Calculated properties

r²SCAN gives Sc3RuGaAl2Ge2 (Amm2) an optical reflectivity R at 450 nm of 52 %, an optical reflectivity R at 550 nm of 45 %, an optical reflectivity R at 633 nm of 49 % and an optical reflectivity R at 650 nm of 49 %.

r²SCAN predicts that ScAl3 (P63/mmc) has an optical reflectivity R at 450 nm of 60 %, an optical reflectivity R at 550 nm of 59 %, an optical reflectivity R at 633 nm of 61 % and an optical reflectivity R at 650 nm of 61 %.

r²SCAN gives Ba1 Ge2 In2 (No. 164) an optical reflectivity R at 450 nm of 55 %, an optical reflectivity R at 550 nm of 48 %, an optical reflectivity R at 633 nm of 46 % and an optical reflectivity R at 650 nm of 46 %.

r²SCAN predicts that Au6 Ba2 Ge1 Si1 (No. 12) has an optical reflectivity R at 450 nm of 51 %, an optical reflectivity R at 550 nm of 54 %, an optical reflectivity R at 633 nm of 59 % and an optical reflectivity R at 650 nm of 59 %.

r²SCAN predicts that Rh5 Sb3 Sr1 (No. 63) has an optical reflectivity R at 450 nm of 53 %, an optical reflectivity R at 550 nm of 53 %, an optical reflectivity R at 633 nm of 58 % and an optical reflectivity R at 650 nm of 59 %.

r²SCAN gives B6 Hf2 Y1 (No. 191) an optical reflectivity R at 450 nm of 47 %, an optical reflectivity R at 550 nm of 44 %, an optical reflectivity R at 633 nm of 42 % and an optical reflectivity R at 650 nm of 41 %.

r²SCAN predicts that Co4 Pt5 (No. 139) has an optical reflectivity R at 450 nm of 67 %, an optical reflectivity R at 550 nm of 70 %, an optical reflectivity R at 633 nm of 72 % and an optical reflectivity R at 650 nm of 72 %.

r²SCAN gives ZrCu4Ge2 (P42/mnm) an optical reflectivity R at 450 nm of 48 %, an optical reflectivity R at 550 nm of 49 %, an optical reflectivity R at 633 nm of 50 % and an optical reflectivity R at 650 nm of 51 %.